Calculated properties

## orthorhombic NaRbP₃ (Fmmm)
r2SCAN results
volume: 27.2 Å3/atom